formula, space group, case, functional, result
trigonal SiSb4Te7, "P-3m1, No. 164", "P substitutional on Si, 1/4 substitution", r2SCAN+rVV10, substitution energy 0.71 eV
rorisite (CaFCl), -, "neutral F vacancy defect, (001)-oriented, in-plane biaxial strain of +1.2%, supercell size 24 atoms", LDA, calculated largest gap near E_F 4.038 eV; calculated energy gap between occupied and unoccupied states 0.379 eV
cubic Cs2TcBr6, "Fm-3m, No. 225", "(1 1 0) slab, d_slab = 7.4 Å", r2SCAN, surface energy 0.12 J/m2
Sc3Co2Pd, P4/mmm, "neutral Sc-on-Co antisite, 24-atom cell", PBEsol, DOS within ~0.4 eV of E_F 0.694 states/eV per atom; spin polarization ratio near the Fermi energy 1.41 %; total spin moment m_s of the cell 1.487 μ_B; highest spin magnetic moment among all atomic sites 0.450 μ_B
tetragonal RuNi4, "I4/m, No. 87", "(1 1 0) slab, d_slab = 4.0 Å", r2SCAN, E_vac − E_F 4.60 eV
tetragonal Zr5TaIr2, "P-4m2, No. 115", -, PBEsol, E_form -0.44 eV atom⁻¹
Mg2V3O8, C2/m, -, PBEsol, E_form -2.54 eV atom⁻¹
tetragonal SrAg2S2, "I4_1/amd, No. 141", "neutral Sr vacancy defect, 30-atom supercell, elemental reference states", PET-OMat-S (machine-learned potential), formation enthalpy 5.96 eV
orthorhombic Ta4Ga2N, "Pbam, No. 55", "(1 0 0) slab, d_slab = 10.8 Å", HSEsol+SOC, DOS within ~0.2 eV of E_F 0.416 states/eV per atom
tetragonal YB4, "P4/mbm, No. 127", "O substitutional on B (site 1 of 3), 1/32 substitution", r2SCAN+rVV10, DOS within ~0.4 eV of E_F 0.144 states/eV per atom
monoclinic Ga3Al2As3Sb2, "Cm, No. 8", -, HSE06, lattice constant a 13.74 Å; cell parameter along the b axis 4.154 Å; cell parameter along the c axis 10.17 Å; theoretical density 4.812 g/cc; average distance from each atom to its closest neighbor 2.502 Å; β angle of the conventional unit cell 119.6 deg
orthorhombic Y2HfO5, "Cmcm, No. 63", -, PBEsol, volume per atom 15.2 Å^3/atom
monoclinic AgHg2InS4, "Cm, No. 8", "(0 1 0) slab, d_slab = 4.1 Å", MS-PBEl, conduction band minimum below the vacuum level 3.73 eV
hexagonal KZnP, "P6_3/mmc, No. 194", "Te substitutional on P, 1/8 substitution", HSE06, calculated largest gap near E_F 1.393 eV; calculated energy gap between occupied and unoccupied states 0.000 eV
cubic Ta3Mo, "Fm-3m, No. 225", "(1 1 0) slab, d_slab = 6.9 Å", vdW-DF3-opt2, DOS within ~0.2 eV of E_F 1.113 states/eV per atom
tetragonal Y2Ag2Sn, "P4/mbm, No. 127", "(1 0 0) slab, d_slab = 3.8 Å", r2SCAN, DOS within ~0.2 eV of E_F 0.738 states/eV per atom